1. the reaction SiH2Cl2* → SiH2Cl* + Cl* on Si-terminated C54-TiSi2(111): harmonic transition-state theory on RPBE//rev-vdW-DF2 (remark: only an estimate, as no saddle converged; the reactant is unbound in this method, so this means little) log10 of the forward rate constant in s⁻¹ (200 °C) 11.2, log10 of the forward rate constant in s⁻¹ (300 °C) 11.4, log10 of the forward rate constant in s⁻¹ (400 °C) 11.6
2. CH* + OH* formation from CHOH* on the (10-11) plane of ε-TaN with a terminating N layer: harmonic transition-state theory on r²SCAN+rVV10//rev-vdW-DF2 (remark: the same calculation in rev-vdW-DF2 missed its lab check on barriers) log10 of the forward rate constant in s⁻¹ (200 °C) 12.9, log10 of the forward rate constant in s⁻¹ (300 °C) 13.0, log10 of the forward rate constant in s⁻¹ (400 °C) 13.0, log10 of the backward rate constant in s⁻¹ (300 °C, per site at unit coverages) -9.6
3. SiI<sub>2</sub>CH<sub>2</sub>CHCH<sub>2</sub>(ads) → SiICH<sub>2</sub>CHCH<sub>2</sub>(ads) + I(ads) on Si-terminated IrSi(011) (axes b < a < c): harmonic transition-state theory on r²SCAN+rVV10//rev-vdW-DF2 (remark: the same calculation in rev-vdW-DF2 missed its lab check on barriers; the saddle has no imaginary mode on a rigid slab) log10 of the forward rate constant in s⁻¹ (200 °C) 11.3, log10 of the forward rate constant in s⁻¹ (300 °C) 11.5, log10 of the forward rate constant in s⁻¹ (400 °C) 11.6, log10 of the backward rate constant in s⁻¹ (300 °C, per site at unit coverages) 4.4
4. the reaction CH2C(C)C(C)CHCHCC* → CH2C(C)C(C)CHCHC* + C* on Ru(0001): harmonic transition-state theory on rev-vdW-DF2 (remark: this method missed its lab check on barriers) log10 of the forward rate constant in s⁻¹ (200 °C) 2.6, log10 of the forward rate constant in s⁻¹ (300 °C) 4.3, log10 of the forward rate constant in s⁻¹ (400 °C) 5.6, log10 of the backward rate constant in s⁻¹ (300 °C, per site at unit coverages) -1.0
5. the reaction SiH2Cl2* → SiHCl2* + H* on Si-terminated CoSi2(111) precovered with 6.3 CH2CHCH2 per nm², 1.12 nm² cell: harmonic transition-state theory on r²SCAN+rVV10//rev-vdW-DF2 (remark: the same calculation in rev-vdW-DF2 missed its lab check on clean surfaces' barriers; the surface itself rearranges; the search may have missed a lower arrangement of the layer; the barrier may be too low, as DFT didn't follow the whole path; a lower path may have been missed) log10 of the forward rate constant in s⁻¹ (200 °C) -12.1, log10 of the forward rate constant in s⁻¹ (300 °C) -7.9, log10 of the forward rate constant in s⁻¹ (400 °C) -5.0, log10 of the reaction probability per collision from the gas (300 °C, if the layer doesn't block it) -20.2
6. reaction H2* → 2 H* on Mo/Si-terminated tetragonal MoSi2(110): harmonic transition-state theory on rev-vdW-DF2 (remark: this method missed its lab check on barriers) log10 of the forward rate constant in s⁻¹ (200 °C) 10.7, log10 of the forward rate constant in s⁻¹ (300 °C) 11.1, log10 of the forward rate constant in s⁻¹ (400 °C) 11.4, log10 of the backward rate constant in s⁻¹ (300 °C, per site at unit coverages) 11.3, log10 of the reaction probability per collision from the gas (300 °C) 0.0
7. reaction Rh(Me-amd)(CO)* → Rh(CO)* + Me-amd* on Si-terminated MnP-type RhSi(011) (axes b < a < c), Me-amd: N,N'-dimethylacetamidinate: harmonic transition-state theory on RPBE//rev-vdW-DF2 log10 of the forward rate constant in s⁻¹ (200 °C) 8.3, log10 of the forward rate constant in s⁻¹ (300 °C) 9.0, log10 of the forward rate constant in s⁻¹ (400 °C) 9.5, log10 of the backward rate constant in s⁻¹ (300 °C, per site at unit coverages) 7.0
8. reaction Mo(N(CH3)2)* + H* → Mo* + HN(CH3)2* on Mo(321): harmonic transition-state theory on rev-vdW-DF2 (remark: this method missed its lab check on barriers; the saddle is only one stage's, and another may be higher; the barrier may be too low, as DFT didn't follow the whole path; DFT didn't follow the whole path) log10 of the forward rate constant in s⁻¹ (200 °C, per site at unit coverages) -4.3, log10 of the forward rate constant in s⁻¹ (300 °C, per site at unit coverages) -1.2, log10 of the forward rate constant in s⁻¹ (400 °C, per site at unit coverages) 0.9, log10 of the backward rate constant in s⁻¹ (300 °C, per site at unit coverages) 7.1
9. HN(CH<sub>3</sub>)<sub>2</sub>(ads) → CH<sub>3</sub>NHCH<sub>2</sub>(ads) + H(ads) on the Ni(111) surface: harmonic transition-state theory on r²SCAN+rVV10//rev-vdW-DF2 (remark: the same calculation in rev-vdW-DF2 missed its lab check on barriers) log10 of the forward rate constant in s⁻¹ (200 °C) 4.9, log10 of the forward rate constant in s⁻¹ (300 °C) 6.2, log10 of the forward rate constant in s⁻¹ (400 °C) 7.2, log10 of the backward rate constant in s⁻¹ (300 °C, per site at unit coverages) 5.3, log10 of the reaction probability per collision from the gas (300 °C) -0.2
10. CH<sub>3</sub>(ads) → CH<sub>2</sub>(ads) + H(ads) on the Co(0001) surface: harmonic transition-state theory on RPBE//rev-vdW-DF2 log10 of the forward rate constant in s⁻¹ (200 °C) 6.5, log10 of the forward rate constant in s⁻¹ (300 °C) 7.7, log10 of the forward rate constant in s⁻¹ (400 °C) 8.6, log10 of the backward rate constant in s⁻¹ (300 °C, per site at unit coverages) 8.7
11. CHC(O)O(ads) → CC(O)O(ads) + H(ads) on the Ir(211) surface: harmonic transition-state theory on rev-vdW-DF2 (remark: this method missed its lab check on barriers; the saddle has no imaginary mode on a rigid slab; the saddle is mainly another motion than the bond's breaking) log10 of the forward rate constant in s⁻¹ (200 °C) 4.7, log10 of the forward rate constant in s⁻¹ (300 °C) 6.2, log10 of the forward rate constant in s⁻¹ (400 °C) 7.3, log10 of the backward rate constant in s⁻¹ (300 °C, per site at unit coverages) 0.5
12. SiHCH<sub>3</sub>* → CH<sub>3</sub>* + SiH* on Si-terminated tetragonal WSi<sub>2</sub>(112): harmonic transition-state theory on rev-vdW-DF2 (remark: this method missed its lab check on barriers; the surface itself rearranges) log10 of the forward rate constant in s⁻¹ (200 °C) 1.8, log10 of the forward rate constant in s⁻¹ (300 °C) 3.6, log10 of the forward rate constant in s⁻¹ (400 °C) 5.0, log10 of the backward rate constant in s⁻¹ (300 °C, per site at unit coverages) 1.5
13. transfer of one hydrogen atom from HCOOH* to the surface, leaving HCOO*, on Rh(111) initially covered with 1.9 Cp rings/nm², cell cross-section 1.57 nm^2: harmonic transition-state theory on RPBE//rev-vdW-DF2 (remark: an adsorbed state may be short-lived) log10 of the forward rate constant in s⁻¹ (200 °C) 11.6, log10 of the forward rate constant in s⁻¹ (300 °C) 11.9, log10 of the forward rate constant in s⁻¹ (400 °C) 12.1
14. reaction iPr-dad* → 2 CH3CH(CH3)NCH* on Ni/Si-terminated NiSi(111), iPr-dad: 1,4-diisopropyl-1,4-diazabutadiene: harmonic transition-state theory on r²SCAN+rVV10//rev-vdW-DF2 (remark: the same calculation in rev-vdW-DF2 missed its lab check on barriers; the surface itself rearranges; the barrier may be too low, as DFT didn't follow the whole path) log10 of the forward rate constant in s⁻¹ (200 °C) 5.7, log10 of the forward rate constant in s⁻¹ (300 °C) 7.1, log10 of the forward rate constant in s⁻¹ (400 °C) 8.2
15. the reaction Hf(NH2)Cl4* + H* → Hf(NH2)Cl3* + HCl* on Hf/N-terminated HfN(100): harmonic transition-state theory on RPBE//rev-vdW-DF2 (remark: the program warned about an electronic state; close to its periodic image, so may depend on the cell's size; freeing the products takes more than this barrier; only an estimate, as no saddle converged; a reactant or product has no intact minimum) log10 of the forward rate constant in s⁻¹ (200 °C, per site at unit coverages) -13.0, log10 of the forward rate constant in s⁻¹ (300 °C, per site at unit coverages) -8.5, log10 of the forward rate constant in s⁻¹ (400 °C, per site at unit coverages) -5.3
16. dissociation of adsorbed CH<sub>3</sub>C(CH)C(CH<sub>2</sub>)CH<sub>2</sub> into CH<sub>3</sub>C(C)C(CH<sub>2</sub>)CH<sub>2</sub>* and H* on Al-terminated RuAl(100): harmonic transition-state theory on r²SCAN+rVV10//rev-vdW-DF2 (remark: the same calculation in rev-vdW-DF2 missed its lab check on barriers) log10 of the forward rate constant in s⁻¹ (200 °C) -2.6, log10 of the forward rate constant in s⁻¹ (300 °C) 0.1, log10 of the forward rate constant in s⁻¹ (400 °C) 2.0, log10 of the backward rate constant in s⁻¹ (300 °C, per site at unit coverages) 7.1
17. AlH(N(CH<sub>3</sub>)<sub>3</sub>)(a) → AlH(a) + N(CH<sub>3</sub>)<sub>3</sub>(a) on mixed Al/Ni-terminated NiAl (110): harmonic transition-state theory on optB88-vdW//rev-vdW-DF2 (remark: the same calculation in rev-vdW-DF2 missed its lab check on barriers) log10 of the forward rate constant in s⁻¹ (200 °C) 7.3, log10 of the forward rate constant in s⁻¹ (300 °C) 8.4, log10 of the forward rate constant in s⁻¹ (400 °C) 9.1, log10 of the backward rate constant in s⁻¹ (300 °C, per site at unit coverages) 8.6
18. the reaction AlH2(dmap)* → AlH(dmap)* + H* on Al-terminated θ-CuAl2(001), dmap: 1-dimethylamino-2-propoxide: harmonic transition-state theory on optB88-vdW//rev-vdW-DF2 (remark: the same calculation in rev-vdW-DF2 missed its lab check on barriers) log10 of the forward rate constant in s⁻¹ (200 °C) 7.0, log10 of the forward rate constant in s⁻¹ (300 °C) 8.1, log10 of the forward rate constant in s⁻¹ (400 °C) 9.0, log10 of the backward rate constant in s⁻¹ (300 °C, per site at unit coverages) 10.1, log10 of the reaction probability per collision from the gas (300 °C) 0.0
19. surface reaction MoO(OH)_ads + H_ads → MoO_ads + H<sub>2</sub>O_ads on Si-terminated Mo<sub>3</sub>Si(110): harmonic transition-state theory on RPBE//rev-vdW-DF2 (remark: the saddle is only one stage's, and another may be higher; DFT didn't follow the whole path) log10 of the forward rate constant in s⁻¹ (200 °C, per site at unit coverages) 3.7, log10 of the forward rate constant in s⁻¹ (300 °C, per site at unit coverages) 5.4, log10 of the forward rate constant in s⁻¹ (400 °C, per site at unit coverages) 6.7, log10 of the backward rate constant in s⁻¹ (300 °C, per site at unit coverages) 10.4
20. the reaction Ni(CH2CCH2)(Cp)* → Ni(Cp)* + CH2CCH2* on Ni-terminated δ-Ni2Si(100) (axes b < a < c): harmonic transition-state theory on r²SCAN+rVV10//rev-vdW-DF2 (remark: the same calculation in rev-vdW-DF2 missed its lab check on barriers) log10 of the forward rate constant in s⁻¹ (200 °C) 9.7, log10 of the forward rate constant in s⁻¹ (300 °C) 10.3, log10 of the forward rate constant in s⁻¹ (400 °C) 10.7, log10 of the backward rate constant in s⁻¹ (300 °C, per site at unit coverages) 9.4
21. Sc(C<sub>2</sub>H<sub>5</sub>)Cl<sub>2</sub>* dissociation into ScCl<sub>2</sub>* and C<sub>2</sub>H<sub>5</sub>* on the Al/Sc-terminated Al<sub>3</sub>Sc(111) surface: harmonic transition-state theory on optB88-vdW//rev-vdW-DF2 (remark: the same calculation in rev-vdW-DF2 missed its lab check on barriers; a stray imaginary mode, so a lower structure may lie near) log10 of the forward rate constant in s⁻¹ (200 °C) 6.7, log10 of the forward rate constant in s⁻¹ (300 °C) 7.8, log10 of the forward rate constant in s⁻¹ (400 °C) 8.6, log10 of the backward rate constant in s⁻¹ (300 °C, per site at unit coverages) 9.7
22. surface reaction TaCl<sub>5</sub>_ads + H_ads → TaCl<sub>4</sub>_ads + HCl_ads on Si-terminated TaSi<sub>2</sub>(10-12): harmonic transition-state theory on r²SCAN+rVV10//rev-vdW-DF2 (remark: the same calculation in rev-vdW-DF2 missed its lab check on barriers) log10 of the forward rate constant in s⁻¹ (200 °C, per site at unit coverages) -4.6, log10 of the forward rate constant in s⁻¹ (300 °C, per site at unit coverages) -1.4, log10 of the forward rate constant in s⁻¹ (400 °C, per site at unit coverages) 0.9, log10 of the backward rate constant in s⁻¹ (300 °C, per site at unit coverages) 6.4
23. SiFCH3* dissociation to SiCH3* + F* at the (110) surface of tungsten: harmonic transition-state theory on rev-vdW-DF2 (remark: this method missed its lab check on barriers) log10 of the forward rate constant in s⁻¹ (200 °C) 12.0, log10 of the forward rate constant in s⁻¹ (300 °C) 12.1, log10 of the forward rate constant in s⁻¹ (400 °C) 12.2, log10 of the backward rate constant in s⁻¹ (300 °C, per site at unit coverages) 7.2
24. Ti(NH<sub>2</sub>)Br<sub>3</sub>(ad) → Ti(HBr)(NH)Br<sub>2</sub>(ad) on TiN(100) (N/Ti-terminated): harmonic transition-state theory on RPBE//rev-vdW-DF2 log10 of the forward rate constant in s⁻¹ (200 °C) -9.9, log10 of the forward rate constant in s⁻¹ (300 °C) -5.5, log10 of the forward rate constant in s⁻¹ (400 °C) -2.5, log10 of the backward rate constant in s⁻¹ (300 °C) 12.1
25. Al(CH<sub>3</sub>CH(CH<sub>3</sub>)O)(CH<sub>3</sub>)* → Al(CH<sub>3</sub>CH(CH<sub>3</sub>)O)* + CH<sub>3</sub>* on the Al-terminated Al<sub>3</sub>Ti(110) surface: harmonic transition-state theory on rev-vdW-DF2 (remark: this method missed its lab check on barriers) log10 of the forward rate constant in s⁻¹ (200 °C) 3.3, log10 of the forward rate constant in s⁻¹ (300 °C) 5.0, log10 of the forward rate constant in s⁻¹ (400 °C) 6.2, log10 of the backward rate constant in s⁻¹ (300 °C, per site at unit coverages) 12.3
26. splitting of SiF<sub>2</sub>CH<sub>3</sub>* into CH<sub>3</sub>* and SiF<sub>2</sub>* on the NbSi<sub>2</sub>(10-12) surface with silicon as the outermost layer: harmonic transition-state theory on rev-vdW-DF2 (remark: this method missed its lab check on barriers) log10 of the forward rate constant in s⁻¹ (200 °C) 3.2, log10 of the forward rate constant in s⁻¹ (300 °C) 4.7, log10 of the forward rate constant in s⁻¹ (400 °C) 5.8, log10 of the backward rate constant in s⁻¹ (300 °C, per site at unit coverages) 4.6
27. reaction Mo((CH3)3CN)* → MoN* + CH3C(CH3)CH3* on Mo/N-terminated β-Mo2N(001): harmonic transition-state theory on r²SCAN+rVV10//rev-vdW-DF2 (remark: the same calculation in rev-vdW-DF2 missed its lab check on barriers; the program warned about an electronic state; the barrier may be too low, as DFT didn't follow the whole path) log10 of the forward rate constant in s⁻¹ (200 °C) -3.7, log10 of the forward rate constant in s⁻¹ (300 °C) -0.7, log10 of the forward rate constant in s⁻¹ (400 °C) 1.4
28. reaction cyclo[CCCHCHCH]* → CCHCHCHC* on Al/Rh-terminated RhAl(110): harmonic transition-state theory on RPBE//rev-vdW-DF2 log10 of the forward rate constant in s⁻¹ (200 °C) 3.5, log10 of the forward rate constant in s⁻¹ (300 °C) 5.2, log10 of the forward rate constant in s⁻¹ (400 °C) 6.4, log10 of the backward rate constant in s⁻¹ (300 °C) 8.1
29. splitting of Al(CH<sub>3</sub>)<sub>2</sub>* into Al(CH<sub>3</sub>)* and CH<sub>3</sub>* on the Al<sub>3</sub>Ta(110) surface with aluminum as the outermost layer: harmonic transition-state theory on optB88-vdW//rev-vdW-DF2 (remark: the same calculation in rev-vdW-DF2 missed its lab check on barriers; no saddle was found on the path) log10 of the forward rate constant in s⁻¹ (200 °C) 11.0, log10 of the forward rate constant in s⁻¹ (300 °C) 11.7, log10 of the forward rate constant in s⁻¹ (400 °C) 12.1, log10 of the backward rate constant in s⁻¹ (300 °C, per site at unit coverages) 13.1
30. reaction (MeCp)* → cyclo[C(CH2)CHCHCHCH]* + H* on Si-terminated PtSi(011) (axes b < a < c): harmonic transition-state theory on rev-vdW-DF2 (remark: this method missed its lab check on barriers; the barrier may be too low, as DFT didn't follow the whole path) log10 of the forward rate constant in s⁻¹ (200 °C) 4.9, log10 of the forward rate constant in s⁻¹ (300 °C) 6.5, log10 of the forward rate constant in s⁻¹ (400 °C) 7.5, log10 of the backward rate constant in s⁻¹ (300 °C, per site at unit coverages) 0.0